Simulation summary

With a mean-field microkinetic model on RPBE//rev-vdW-DF2 (worse than guessing on published processes), we obtain for thermal atomic layer deposition of copper on the Cu(111) surface using [Cu(iPr-amd)]2 followed by HCOOH (doses: 10 Pa for 2 s then 100 Pa for 10 s, with 5 s purges, iPr-amd: N,N'-diisopropylacetamidinate) (remark: this model missed its lab check; the precursor already loosens a ligand as it lands; the model has no sink for the precursor's carbon, so any that stays limits growth; no growth of Cu, with solid C favoured; that may be false, as this functional puts deposition too far uphill) a net Cu growth per cycle (400 °C) of 0.00 atoms/nm².